DFT results

silicon (100)-(2×1) with each dimer atom bonded to one hydrogen, after 6.8 per nm² of the hydrogen is replaced by fluorine, one impact of a neutral 25 eV Ar atom, normal incidence, aimed 0.1 Å from the highest Si atom, on a line passing 0.59 Å from an F 1.5 Å above the top and 0.10 Å from an Si at the top, slab at 0 K; RPBE on r2SCAN geometries (remark: not checked against measurements; one trajectory, not a mean); reaction energy for initial slab + free projectile → relaxed slab + outgoing species at rest: 3.23 eV
bare (100) face of W, one impact of a neutral 25 eV He atom, θ = 0°, trajectory passing 1.45 Å from one outermost W and 1.70 Å from a second outermost W, substrate at 0 K; PBEsol on r2SCAN geometries (remark: not checked against measurements; one trajectory, not a mean; too near zero to tell its sign); reaction energy for initial slab + free projectile → relaxed slab + outgoing species at rest: -0.11 eV
pristine amorphous InGaZnO4 surface, one impact of a neutral 35 eV Ar atom, 0 K slab, normal-incidence trajectory whose line lies 0.86 Å from O 2.0 Å under the top and 1.02 Å from Zn 2.0 Å under the top; r2SCAN+rVV10 on r2SCAN geometries (remark: not checked against measurements; one trajectory, not a mean; a learned potential made the glass); reaction energy for initial slab + free projectile → relaxed slab + outgoing species at rest: 2.82 eV
reconstructed amorphous Al2O3 with F, one impact of a neutral 50 eV Ar atom, normal incidence, aimed 0.1 Å from the highest Al atom, on a line passing 0.84 Å from an F 1.3 Å above the top and 0.10 Å from an Al at the top, slab at 0 K; RPBE on r2SCAN geometries (remark: not checked against measurements; one trajectory, not a mean; a learned potential made the glass); reaction energy for initial slab + free projectile → relaxed slab + outgoing species at rest: 1.39 eV
a-SiO2 surface model carrying 1.4 free OH per square nanometre, one impact of a neutral 25 eV O atom, incident along the normal, aimed at a point 0.1 Å from the highest Si atom, on a line that passes 1.28 Å from O at the top and 1.96 Å from H 0.1 Å above the top, slab at 0 K; RPBE on r2SCAN geometries (remark: not checked against measurements; one trajectory, not a mean; a learned potential made the glass); reaction energy for initial slab + free projectile → relaxed slab + outgoing species at rest: 2.26 eV
fluorinated monoclinic HfO2(-111), with 18.3 F per nm², after 4.6 exchanges per nm² of O for 2 F, one impact of a neutral 50 eV Ar atom, incident along the normal, aimed at a point 0.1 Å from the highest Hf atom, on a line that passes 1.35 Å from F 1.2 Å above the top and 1.67 Å from F 1.0 Å above the top, slab at 0 K; RPBE on r2SCAN geometries (remark: not checked against measurements; a longer run might end differently; one trajectory, not a mean); reaction energy for initial slab + free projectile → relaxed slab + outgoing species at rest: 4.31 eV
reconstructed bare β-Si3N4(0001), one impact of a neutral 50 eV Ar atom, 0 K slab, normal-incidence trajectory whose line lies 0.67 Å from N 0.5 Å under the top and 1.64 Å from Si 0.9 Å under the top; r²SCAN (remark: not checked against measurements; one trajectory, not a mean); reaction energy for initial slab + free projectile → relaxed slab + outgoing species at rest: 4.60 eV
Si0.5Ge0.5(100)-2×1 passivated with one chlorine atom per dimer atom, one impact of a neutral 15 eV Ar atom, normal incidence, aimed 0.1 Å from the highest Si atom, on a line passing 0.64 Å from an Cl 1.9 Å above the top and 0.10 Å from an Si at the top, slab at 0 K; r2SCAN+rVV10 on r2SCAN geometries (remark: not checked against measurements; a longer run might end differently; one trajectory, not a mean); reaction energy for initial slab + free projectile → relaxed slab + outgoing species at rest: 3.16 eV